First-principles data

Crystal & Symmetry & Theory & Computed band gap [eV] \\
\hline
C12H18O4 & Cc & HSE & 4.73 \\
InGeBr3 & Cmcm & HSE & 2.40 \\